Relaxed structures from a DFT study of Sb on Si's site next to Te on Si's site in Si (Fd-3m)

They can include metastable forms and reference structures, such as a clean host or a free molecule. Learned potentials proposed many of the starting structures, and made any amorphous part.

A periodic cell (SbSi254Te, charge +2, net moment 1 μB), relaxed in r2SCAN:
256
Lattice="-10.8885 10.8885 10.8885 10.8885 -10.8885 10.8885 10.8885 10.8885 -10.8885" pbc="T T T"
Si 10.883 10.892 -10.879
Si 9.522 9.53 -9.521
Si 10.886 8.172 -8.164
Si 8.163 10.891 -8.162
Si 9.526 6.814 -6.802
Si 14.967 6.808 -6.806
Si 6.808 14.964 -6.802
Si 16.325 5.447 -5.445
Si 5.439 5.459 -5.436
Si 8.155 8.169 -5.449
Si 13.604 8.166 -5.449
Si 10.884 10.889 -5.446
Si 8.165 13.607 -5.438
Si 5.451 16.309 -5.416
Si 9.527 4.089 -4.077
Si 6.803 6.815 -4.076
Si 12.246 6.802 -4.091
Si 4.08 9.533 -4.078
Si 9.511 9.533 -4.095
Si 6.797 12.252 -4.082
Si 4.077 14.96 -4.067
Si 4.088 4.127 -4.039
Si 13.599 5.396 -2.771
Si 5.439 2.73 -2.707
Si 16.325 2.721 -2.719
Si 8.158 5.445 -2.721
Si 2.714 5.472 -2.694
Si 5.438 8.172 -2.717
Si 10.86 8.159 -2.746
Si 2.72 10.893 -2.719
Si 8.152 10.887 -2.727
Si 5.441 13.605 -2.711
Si 2.723 16.328 -2.708
Si 9.526 1.364 -1.353
Si 14.967 1.36 -1.359
Si 20.409 1.361 -1.35
Si 1.361 4.09 -1.351
Si 6.803 4.09 -1.351
Si 12.246 4.075 -1.364
Si 17.693 4.078 -1.361
Si 14.979 6.736 -1.43
Si 9.517 6.807 -1.359
Si 1.361 9.532 -1.359
Si 6.796 9.533 -1.358
Si 12.211 9.547 -1.406
Si 4.077 12.25 -1.354
Si 9.502 12.267 -1.376
Si 1.358 14.972 -1.353
Si 6.795 14.978 -1.359
Si 4.077 17.697 -1.353
Si 4.082 1.369 -1.347
Si 4.082 6.822 -1.344
Si 1.353 20.417 -1.347
Si 13.456 7.992 -0.175
Si 5.44 0.002 0.008
Si 10.886 0.002 0.005
Si 16.323 0.004 0.009
Si 2.718 2.727 0.01
Si 8.155 2.717 0.003
Si 13.604 2.717 0
Si 19.052 2.721 0.008
Si 0.001 5.447 0.008
Si 5.438 5.449 0.006
Si 10.86 5.42 -0.008
Si 16.329 5.431 0.003
Si 2.717 8.175 0.009
Si 8.152 8.164 -0.002
Si 0.004 10.895 0
Si 5.436 10.89 0.004
Si 10.841 10.875 -0.022
Si 2.72 13.613 0.005
Si 8.151 13.619 0.005
Si 0.005 16.344 0.003
Si 4.079 -1.357 1.366
Si 9.522 -1.355 1.364
Si 14.967 -1.356 1.365
Si 1.367 1.354 1.366
Si 6.798 1.361 1.367
Si 12.246 1.361 1.365
Si 17.691 1.36 1.365
Si -1.333 4.055 1.36
Si 4.08 4.088 1.367
Si 9.511 4.071 1.367
Si 14.973 4.068 1.36
Si 1.361 6.808 1.365
Si 6.797 6.809 1.367
Si 12.211 6.76 1.381
Si -1.346 9.526 1.36
Si 4.078 9.531 1.365
Si 9.495 9.535 1.369
Si 1.36 12.253 1.365
Si 6.791 12.258 1.362
Si -1.349 14.987 1.367
Si 4.077 14.976 1.364
Si 1.36 17.7 1.367
Si 5.435 -2.713 2.727
Si 10.883 -2.713 2.726
Si 16.328 -2.714 2.724
Si 2.723 -0.001 2.726
Si 8.163 0.004 2.724
Si 13.611 0.004 2.721
Si 0.014 2.707 2.729
Si 5.439 2.724 2.724
Si 10.884 2.721 2.723
Si 16.333 2.717 2.729
Si -2.674 5.396 2.733
Si 2.72 5.447 2.726
Si 8.152 5.439 2.721
Si 13.61 5.422 2.722
Si 10.841 8.144 2.709
Si 0.004 8.166 2.729
Si 5.436 8.171 2.724
Si -2.7 10.888 2.722
Si 2.718 10.887 2.721
Si 8.14 10.896 2.73
Si 0.001 13.615 2.723
Si 5.434 13.616 2.726
Si -2.717 16.346 2.721
Si 2.717 16.336 2.724
Si 9.52 -4.073 4.083
Si 14.97 -4.069 4.091
Si 1.357 -1.358 4.084
Si 6.803 -1.357 4.083
Si 12.256 -1.357 4.077
Si 17.687 -1.355 4.084
Si -1.364 1.362 4.085
Si 4.079 1.364 4.084
Si 9.525 1.363 4.084
Si 14.968 1.361 4.086
Si 1.36 4.085 4.085
Si 6.797 4.084 4.086
Si 12.242 4.077 4.091
Si -1.354 6.802 4.087
Si 4.077 6.812 4.084
Si 9.502 6.791 4.101
Si 14.952 6.76 4.121
Si -4.038 9.547 4.121
Si 1.36 9.531 4.086
Si 6.791 9.528 4.091
Si 4.078 12.243 4.077
Si -1.355 12.257 4.091
Si 9.493 12.258 4.092
Si -4.069 14.997 4.101
Si 1.359 14.974 4.084
Si 6.794 14.979 4.083
Si 12.063 9.405 4.269
Si 8.163 -2.715 5.443
Si 13.607 -2.713 5.45
Si 5.444 0.007 5.44
Si 10.903 0.006 5.429
Si 16.327 0.002 5.447
Si 2.721 2.727 5.443
Si 8.165 2.728 5.441
Si 13.61 2.721 5.449
Si 10.884 5.441 5.449
Si 5.441 5.455 5.439
Si 2.72 8.172 5.447
Si 0.001 10.889 5.449
Si 5.434 10.892 5.45
Si -2.719 13.615 5.449
Si 2.715 13.596 5.429
Si -0.007 16.333 5.441
Si 10.874 -5.425 5.458
Si 0.003 5.445 5.451
Si 13.623 8.144 5.491
Si -2.699 8.159 5.472
Si 8.151 8.171 5.453
Si -5.423 10.875 5.491
Si 10.815 10.925 5.518
Si 8.147 13.624 5.458
Si 9.52 -6.799 6.812
Si 6.805 -4.083 6.8
Si 12.249 -4.073 6.812
Si 4.084 -1.362 6.79
Si 9.556 -1.362 6.777
Si 1.353 1.369 6.799
Si 6.808 1.364 6.797
Si 12.248 1.363 6.808
Si -1.367 4.089 6.805
Si 4.077 4.099 6.793
Si 9.521 4.083 6.811
Si -4.085 6.807 6.815
Si 1.358 6.814 6.806
Si 6.795 6.807 6.812
Si 12.232 6.791 6.831
Si -6.813 9.535 6.838
Si -1.349 9.533 6.821
Si 4.077 9.53 6.81
Si 9.483 9.522 6.849
Si 6.794 12.25 6.812
Si -4.069 12.267 6.831
Si 1.359 12.251 6.808
Si 4.084 14.943 6.777
Si 2.722 0 8.144
Si 8.215 0.011 8.118
Si 5.451 2.75 8.143
Si 10.874 -8.153 8.185
Si 8.16 -5.438 8.173
Si 5.44 -2.719 8.153
Si 10.889 -2.715 8.169
Si -0.005 2.727 8.163
Si 10.892 2.728 8.167
Si -2.724 5.445 8.174
Si 2.723 5.458 8.161
Si 8.165 5.452 8.168
Si -5.443 8.164 8.18
Si 0.005 8.169 8.177
Si 5.438 8.172 8.171
Si 10.88 8.171 8.182
Si -8.175 10.896 8.192
Si -2.717 10.887 8.18
Si 2.717 10.891 8.17
Si 8.138 10.896 8.194
Si -0.007 13.607 8.167
Si 9.532 -4.083 9.527
Si 6.874 -1.369 9.458
Si 4.063 1.399 9.482
Si 9.535 1.364 9.525
Si 1.343 4.109 9.513
Si 6.803 4.093 9.529
Si -1.368 6.815 9.53
Si 4.077 6.814 9.531
Si 9.52 6.808 9.538
Si -4.087 9.533 9.536
Si 1.36 9.533 9.534
Si 6.788 9.528 9.544
Si 5.618 0.155 10.714
Si 8.179 -2.719 10.892
Si 2.735 2.769 10.867
Si 8.19 2.75 10.881
Si -5.451 5.449 10.895
Si -0.009 5.459 10.893
Si 5.446 5.458 10.887
Si -8.169 8.171 10.896
Si -2.727 8.172 10.894
Si 2.72 8.174 10.893
Si 8.161 8.172 10.895
Sb 4.385 -1.663 11.948
Si 1.175 1.547 12.127
Si 6.874 -4.152 12.242
Si -1.405 4.127 12.245
Si 6.85 1.399 12.269
Si 4.075 4.115 12.257
Si -4.1 6.822 12.251
Si 1.353 6.82 12.25
Si 6.802 6.814 12.256
Si -0.074 2.796 13.647
Si 5.466 2.769 13.598
Si -2.75 5.472 13.619
Si 2.714 5.47 13.619
Te 2.629 0.093 13.703
Si 5.618 -2.897 13.765
Si 1.352 4.117 14.98
Si 4.205 1.547 15.158
Si 2.685 2.796 16.406
Si 1.352 1.369 17.728

A periodic cell (SbSi254Te, charge +2, net moment 1 μB), relaxed in HSE06:
256
Lattice="-10.8781 10.8781 10.8781 10.8781 -10.8781 10.8781 10.8781 10.8781 -10.8781" pbc="T T T"
Si 10.876 10.878 -10.874
Si 9.517 9.518 -9.517
Si 10.881 8.162 -8.161
Si 8.159 10.876 -8.158
Si 9.525 6.808 -6.798
Si 6.803 14.946 -6.8
Si 5.438 5.45 -5.432
Si 8.156 8.16 -5.443
Si 13.594 8.154 -5.45
Si 10.877 10.876 -5.444
Si 8.161 13.592 -5.438
Si 5.452 16.296 -5.422
Si 9.522 4.082 -4.077
Si 6.801 6.806 -4.076
Si 12.239 6.795 -4.09
Si 4.079 9.52 -4.079
Si 9.51 9.524 -4.089
Si 6.79 12.239 -4.087
Si 4.074 14.948 -4.071
Si 4.086 4.133 -4.026
Si 13.589 5.4 -2.759
Si 5.438 2.726 -2.708
Si 8.155 5.437 -2.721
Si 2.714 5.472 -2.686
Si 10.861 8.145 -2.74
Si 5.437 8.161 -2.718
Si 2.721 10.879 -2.72
Si 8.143 10.877 -2.732
Si 5.438 13.594 -2.717
Si 2.721 16.305 -2.704
Si 4.082 1.364 -1.351
Si 9.525 1.361 -1.351
Si 20.396 1.356 -1.355
Si 1.363 4.08 -1.355
Si 6.801 4.082 -1.353
Si 12.239 4.068 -1.364
Si 17.687 4.064 -1.37
Si 14.992 6.73 -1.429
Si 9.511 6.798 -1.36
Si 1.365 9.519 -1.362
Si 6.793 9.522 -1.361
Si 12.214 9.536 -1.402
Si 4.077 12.237 -1.359
Si 9.491 12.249 -1.384
Si 1.359 14.95 -1.351
Si 6.791 14.961 -1.362
Si 4.076 17.676 -1.354
Si 1.355 20.393 -1.351
Si 4.082 6.818 -1.341
Si 13.479 7.983 -0.176
Si 5.438 0 0.003
Si 10.881 -0.002 0.003
Si 16.306 -0.001 0.011
Si 2.72 2.721 0.004
Si 8.156 2.715 0.001
Si 13.594 2.709 -0.004
Si 19.04 2.713 0.004
Si 0.006 5.436 0.003
Si 5.437 5.441 0.002
Si 10.861 5.418 -0.013
Si 16.321 5.409 -0.005
Si 2.72 8.169 0.011
Si 8.148 8.155 -0.004
Si 0.01 10.881 -0.005
Si 5.435 10.878 0
Si 10.828 10.861 -0.034
Si 2.721 13.595 0.003
Si 8.147 13.604 0.001
Si 0.004 16.32 0.001
Si 4.074 -1.355 1.36
Si 9.517 -1.358 1.359
Si 14.952 -1.36 1.365
Si 1.364 1.355 1.359
Si 6.797 1.359 1.361
Si 12.238 1.356 1.362
Si 17.678 1.354 1.36
Si -1.337 4.056 1.356
Si 4.079 4.08 1.361
Si 9.51 4.07 1.365
Si 14.961 4.057 1.356
Si 1.365 6.797 1.36
Si 6.793 6.798 1.363
Si 12.214 6.757 1.377
Si -1.338 9.514 1.355
Si 4.079 9.523 1.365
Si 9.491 9.522 1.363
Si 1.363 12.238 1.362
Si 6.79 12.242 1.357
Si -1.351 14.966 1.365
Si 4.077 14.958 1.359
Si 1.361 17.678 1.362
Si 5.428 -2.709 2.719
Si 10.876 -2.715 2.719
Si 16.316 -2.716 2.72
Si 2.719 0 2.719
Si 8.159 0.001 2.717
Si 13.597 -0.001 2.719
Si 0.012 2.707 2.722
Si 5.435 2.717 2.717
Si 10.877 2.715 2.717
Si 16.321 2.709 2.723
Si -2.681 5.4 2.728
Si 2.721 5.438 2.72
Si 8.143 5.427 2.718
Si 13.601 5.41 2.716
Si 10.828 8.124 2.702
Si 0.01 8.154 2.722
Si 5.435 8.159 2.72
Si -2.691 10.874 2.715
Si 2.72 10.878 2.719
Si 8.139 10.883 2.725
Si 0.004 13.598 2.717
Si 5.434 13.599 2.719
Si -2.708 16.333 2.718
Si 2.718 16.316 2.717
Si 9.517 -4.075 4.076
Si 14.96 -4.071 4.084
Si 1.36 -1.358 4.075
Si 6.8 -1.36 4.074
Si 12.243 -1.36 4.074
Si 17.675 -1.358 4.078
Si -1.359 1.358 4.077
Si 4.077 1.359 4.075
Si 9.519 1.358 4.077
Si 14.955 1.356 4.079
Si 1.361 4.079 4.077
Si 6.79 4.072 4.08
Si 12.232 4.069 4.085
Si -1.349 6.795 4.078
Si 4.077 6.8 4.078
Si 9.491 6.775 4.091
Si 14.94 6.756 4.103
Si -4.037 9.536 4.103
Si 1.363 9.52 4.079
Si 6.79 9.515 4.084
Si -1.35 12.244 4.085
Si 4.08 12.233 4.074
Si 9.503 12.237 4.078
Si -4.056 14.985 4.09
Si 1.362 14.957 4.077
Si 6.794 14.958 4.076
Si 12.06 9.366 4.257
Si 10.875 -5.431 5.442
Si 8.162 -2.716 5.432
Si 13.598 -2.715 5.441
Si 5.443 0.003 5.428
Si 10.89 0.003 5.426
Si 16.314 -0.002 5.436
Si 2.721 2.72 5.434
Si 8.161 2.721 5.433
Si 13.6 2.715 5.44
Si 0.006 5.436 5.441
Si 5.438 5.442 5.435
Si 10.876 5.433 5.441
Si 2.721 8.162 5.436
Si 8.147 8.159 5.446
Si 0.004 10.876 5.44
Si 5.434 10.878 5.441
Si -2.714 13.6 5.441
Si 2.716 13.585 5.426
Si 8.151 13.601 5.442
Si -0.002 16.314 5.433
Si 5.435 16.314 5.432
Si -2.699 8.145 5.456
Si 13.614 8.124 5.489
Si -5.405 10.861 5.489
Si 10.805 10.889 5.512
Si 6.809 -4.089 6.784
Si 12.241 -4.075 6.799
Si 4.083 -1.364 6.776
Si 9.541 -1.364 6.776
Si 1.354 1.366 6.789
Si 6.803 1.359 6.788
Si 12.24 1.358 6.798
Si -1.363 4.082 6.795
Si 4.074 4.088 6.789
Si 9.515 4.075 6.801
Si -4.079 6.798 6.806
Si 1.358 6.808 6.791
Si 6.791 6.796 6.802
Si 12.226 6.775 6.826
Si -6.803 9.522 6.826
Si -1.351 9.524 6.807
Si 4.077 9.518 6.799
Si -4.056 12.249 6.826
Si 1.362 12.236 6.798
Si 6.794 12.234 6.799
Si 4.083 14.934 6.776
Si 9.465 9.512 6.852
Si 5.443 -2.724 8.128
Si 2.723 -0.004 8.129
Si 8.197 0.009 8.119
Si 5.452 2.737 8.138
Si 2.721 5.455 8.146
Si 10.875 -8.156 8.166
Si 8.161 -5.442 8.155
Si 10.884 -2.716 8.155
Si -0.002 2.722 8.153
Si 10.884 2.721 8.156
Si -2.718 5.437 8.162
Si 8.16 5.443 8.157
Si -5.435 8.155 8.169
Si 0.004 8.16 8.161
Si 5.436 8.161 8.16
Si 10.871 8.159 8.17
Si -8.164 10.883 8.178
Si -2.708 10.877 8.174
Si 2.718 10.876 8.158
Si 8.125 10.884 8.192
Si -0.002 13.592 8.156
Si 5.435 13.591 8.155
Si 6.868 -1.394 9.449
Si 9.533 -4.089 9.508
Si 4.062 1.384 9.476
Si 9.529 1.359 9.514
Si 1.348 4.107 9.494
Si 6.799 4.086 9.518
Si -1.363 6.806 9.516
Si 4.076 6.804 9.517
Si 9.515 6.796 9.525
Si -4.079 9.522 9.524
Si 1.361 9.52 9.519
Si 6.779 9.516 9.538
Si 4.079 12.232 9.517
Si 5.615 0.119 10.702
Si 2.736 2.769 10.844
Si 8.189 -2.724 10.873
Si 8.179 2.737 10.865
Si -5.442 5.441 10.88
Si 5.443 5.45 10.874
Si -0.007 5.451 10.879
Si -8.159 8.159 10.882
Si -2.721 8.161 10.88
Si 2.719 8.162 10.878
Si 8.157 8.161 10.881
Si 1.181 1.538 12.086
Si 6.867 -4.148 12.203
Te 4.162 -1.443 12.154
Si -1.413 4.133 12.231
Si 4.075 4.107 12.242
Si -4.099 6.818 12.235
Si 1.355 6.807 12.235
Si 6.799 6.804 12.241
Si 6.841 1.384 12.255
Si -0.073 2.793 13.608
Si 5.473 2.769 13.58
Si -2.753 5.472 13.603
Si 2.714 5.458 13.603
Si 5.615 -2.896 13.717
Sb 2.399 0.32 13.918
Si 1.36 4.094 14.957
Si -6.799 6.797 14.952
Si 4.231 1.538 15.135
Si 2.709 2.793 16.39
Si 1.36 1.359 17.692
Si -1.357 4.076 17.674

A periodic cell (SbSi254Te, charge +1), relaxed in HSE06:
256
Lattice="-10.8781 10.8781 10.8781 10.8781 -10.8781 10.8781 10.8781 10.8781 -10.8781" pbc="T T T"
Si 10.876 10.877 -10.874
Si 9.517 9.517 -9.516
Si 10.88 8.161 -8.159
Si 8.158 10.877 -8.158
Si 9.523 6.805 -6.797
Si 6.806 14.948 -6.8
Si 5.441 5.451 -5.431
Si 8.157 8.163 -5.443
Si 13.595 8.156 -5.444
Si 5.449 16.296 -5.426
Si 9.521 4.08 -4.078
Si 6.805 6.807 -4.078
Si 12.238 6.792 -4.088
Si 4.08 9.521 -4.078
Si 9.512 9.522 -4.087
Si 6.793 12.24 -4.084
Si 4.075 14.949 -4.074
Si 4.091 4.153 -4.006
Si 5.441 2.727 -2.707
Si 8.157 5.438 -2.721
Si 13.595 5.41 -2.748
Si 2.712 5.484 -2.674
Si 10.865 8.148 -2.741
Si 5.439 8.162 -2.718
Si 2.72 10.879 -2.72
Si 8.148 10.877 -2.728
Si 5.434 13.593 -2.718
Si 2.72 16.309 -2.709
Si 4.082 1.365 -1.353
Si 9.523 1.361 -1.354
Si 20.392 1.358 -1.352
Si 1.361 4.083 -1.351
Si 6.805 4.081 -1.352
Si 12.238 4.07 -1.367
Si 17.683 4.069 -1.366
Si 14.976 6.749 -1.41
Si 9.518 6.796 -1.362
Si 1.362 9.52 -1.36
Si 6.797 9.521 -1.359
Si 12.238 9.499 -1.397
Si 4.077 12.236 -1.358
Si 9.502 12.246 -1.375
Si 1.358 14.952 -1.354
Si 6.79 14.959 -1.366
Si 4.076 17.677 -1.358
Si 1.355 20.394 -1.353
Si 4.083 6.826 -1.333
Si 13.559 8.054 -0.104
Si 5.438 0 0.002
Si 10.88 -0.001 0.002
Si 16.301 0.001 0.016
Si 2.72 2.722 0.004
Si 8.157 2.715 0.004
Si 13.595 2.715 -0.003
Si 0.002 5.438 0.005
Si 5.439 5.441 0.003
Si 10.865 5.417 -0.01
Si 16.323 5.422 -0.007
Si 2.718 8.174 0.016
Si 8.153 8.154 -0.005
Si 10.847 10.835 -0.046
Si 0.005 10.88 -0.003
Si 5.436 10.878 0.001
Si 2.72 13.595 0.002
Si 8.146 13.605 -0.002
Si 0.004 16.318 0.004
Si 12.238 6.762 1.34
Si 4.071 -1.351 1.36
Si 9.517 -1.357 1.359
Si 14.949 -1.36 1.368
Si 1.363 1.356 1.36
Si 6.797 1.358 1.362
Si 12.238 1.359 1.36
Si 17.677 1.357 1.362
Si -1.343 4.062 1.361
Si 4.08 4.081 1.362
Si 9.512 4.071 1.364
Si 14.962 4.067 1.355
Si 1.362 6.799 1.362
Si 6.797 6.799 1.363
Si -1.348 9.513 1.355
Si 4.079 9.527 1.368
Si 9.495 9.523 1.365
Si 1.361 12.237 1.36
Si 6.791 12.243 1.357
Si -1.352 14.963 1.364
Si 4.076 14.959 1.359
Si 1.361 17.679 1.362
Si 5.423 -2.704 2.72
Si 10.876 -2.715 2.719
Si 16.316 -2.717 2.72
Si 2.717 0.002 2.721
Si 8.158 0.001 2.719
Si 13.595 0.001 2.722
Si 0.01 2.709 2.721
Si 5.437 2.717 2.719
Si 10.879 2.717 2.718
Si 16.32 2.715 2.721
Si -2.691 5.41 2.722
Si 2.72 5.439 2.72
Si 8.148 5.43 2.719
Si 13.602 5.424 2.715
Si 10.847 8.112 2.677
Si 0.004 8.156 2.721
Si 5.436 8.16 2.72
Si -2.705 10.873 2.715
Si 2.718 10.88 2.722
Si 8.141 10.885 2.727
Si 0.002 13.597 2.718
Si 5.434 13.6 2.719
Si -2.711 16.328 2.719
Si 2.718 16.317 2.719
Si 9.514 -4.071 4.078
Si 14.96 -4.072 4.084
Si 1.36 -1.36 4.078
Si 6.798 -1.358 4.077
Si 12.241 -1.36 4.076
Si 17.675 -1.358 4.077
Si -1.357 1.357 4.078
Si 4.079 1.359 4.078
Si 9.521 1.359 4.077
Si 14.957 1.359 4.079
Si 1.362 4.076 4.078
Si 6.793 4.074 4.081
Si 12.238 4.074 4.079
Si -1.351 6.792 4.079
Si 4.077 6.801 4.077
Si 9.502 6.783 4.088
Si 14.977 6.762 4.079
Si -4.043 9.499 4.079
Si 1.361 9.519 4.079
Si 6.792 9.515 4.084
Si -1.355 12.237 4.079
Si 4.079 12.234 4.076
Si 9.504 12.24 4.081
Si -4.064 14.974 4.088
Si 1.361 14.955 4.077
Si 6.79 14.961 4.078
Si 4.077 17.677 4.077
Si 12.044 9.329 4.273
Si 10.875 -5.428 5.442
Si 8.16 -2.715 5.437
Si 13.598 -2.715 5.441
Si 0 -0.002 5.437
Si 5.442 0.002 5.434
Si 10.888 0.001 5.429
Si 16.315 -0.001 5.437
Si -2.716 2.714 5.439
Si 2.721 2.719 5.437
Si 8.162 2.72 5.434
Si 13.599 2.717 5.438
Si 0.005 5.435 5.439
Si 5.434 5.44 5.435
Si 10.879 5.433 5.438
Si 2.72 8.161 5.437
Si 8.146 8.157 5.447
Si 0.002 10.877 5.438
Si 5.434 10.877 5.441
Si -2.714 13.596 5.438
Si 2.718 13.587 5.429
Si 8.147 13.601 5.442
Si -0.001 16.313 5.434
Si 5.434 16.316 5.437
Si -2.698 8.148 5.452
Si 13.64 8.112 5.47
Si -5.393 10.835 5.47
Si 10.784 10.87 5.533
Si 6.805 -4.086 6.789
Si 12.239 -4.071 6.803
Si 4.084 -1.365 6.787
Si 9.536 -1.359 6.781
Si 1.36 1.359 6.794
Si 6.806 1.359 6.79
Si 12.24 1.359 6.796
Si -1.361 4.08 6.796
Si 4.075 4.085 6.791
Si 9.517 4.077 6.8
Si -4.077 6.796 6.799
Si 1.358 6.805 6.794
Si 6.79 6.793 6.8
Si 12.229 6.783 6.815
Si -6.804 9.523 6.822
Si -1.352 9.522 6.805
Si 4.076 9.517 6.8
Si -4.064 12.247 6.815
Si 1.36 12.235 6.796
Si 6.79 12.236 6.803
Si 4.078 14.94 6.781
Si 9.444 9.506 6.873
Si 5.445 -2.726 8.142
Si 2.724 -0.005 8.143
Si 8.187 0.002 8.13
Si 5.449 2.732 8.137
Si 10.875 -8.156 8.169
Si 8.161 -5.442 8.156
Si 10.88 -2.715 8.157
Si 0.001 2.718 8.153
Si 10.883 2.72 8.155
Si -2.719 5.438 8.16
Si 2.72 5.449 8.15
Si 8.159 5.441 8.157
Si -5.434 8.154 8.164
Si 0.004 8.163 8.16
Si 5.435 8.159 8.16
Si 10.87 8.157 8.171
Si -8.166 10.885 8.176
Si -2.711 10.877 8.169
Si 2.718 10.877 8.158
Si 8.113 10.885 8.204
Si -0.001 13.592 8.155
Si 5.434 13.595 8.157
Si 9.528 -4.086 9.512
Si 6.848 -1.379 9.468
Si 4.099 1.359 9.481
Si 9.527 1.359 9.511
Si 1.351 4.096 9.503
Si 6.801 4.08 9.516
Si -1.362 6.807 9.512
Si 4.076 6.801 9.519
Si 9.517 6.793 9.527
Si -4.08 9.521 9.52
Si 1.361 9.52 9.52
Si 6.771 9.514 9.545
Si 4.077 12.235 9.518
Si 5.543 0.038 10.774
Si 2.762 2.75 10.832
Si 8.16 -8.161 10.883
Si 8.175 -2.726 10.872
Si 8.18 2.732 10.868
Si -5.443 5.441 10.878
Si 5.444 5.444 10.873
Si -0.008 5.451 10.876
Si -8.159 8.159 10.881
Si -2.722 8.162 10.878
Si 2.719 8.161 10.879
Si 8.157 8.159 10.882
Si 1.166 1.553 12.049
Si 6.848 -4.129 12.219
Si 6.835 1.359 12.218
Si 4.074 4.103 12.243
Si -1.434 4.153 12.226
Si -4.107 6.826 12.234
Si 1.355 6.806 12.235
Si 6.798 6.801 12.241
Sb 4.007 -1.288 12.309
Si 5.543 -2.824 13.636
Si 5.485 2.75 13.555
Si -0.094 2.814 13.589
Si -2.765 5.484 13.605
Si 2.712 5.456 13.605
Te 2.1 0.619 14.216
Si 1.358 4.094 14.959
Si 4.268 1.553 15.151
Si 2.727 2.814 16.411
Si 1.358 1.361 17.691
Si -1.358 4.077 17.675
